crystal	symmetry	method	r2SCAN-calculated ε$_{inf}$
tetragonal MgAg$_{2}$GeTe$_{4}$	#121	DFT (r2SCAN)	10.27
tetragonal La$_{2}$O$_{2}$Te	#139	DFT (r2SCAN)	6.21
monoclinic MoHgO$_{4}$	#15	DFT (r2SCAN)	4.95
rhombohedral TaInMg$_{2}$O$_{6}$	#146	DFT (r2SCAN)	3.96
triclinic TiSr$_{4}$N$_{4}$	#2	DFT (r2SCAN)	5.82
monoclinic La$_{4}$Ba$_{3}$O$_{9}$	#9	DFT (r2SCAN)	4.35
orthorhombic AgC$_{6}$F$_{5}$	#63	DFT (r2SCAN)	3.04
orthorhombic Ga$_{6}$La$_{4}$O$_{15}$	#46	DFT (r2SCAN)	3.85
trigonal InGeSe$_{3}$	#162	DFT (r2SCAN)	8.20
Ca3Ge4	P63/m	DFT (r2SCAN)	21.08
monoclinic SbSe$_{2}$	#12	DFT (r2SCAN)	13.85
monoclinic V$_{3}$InO$_{9}$	#15	DFT (r2SCAN)	3.45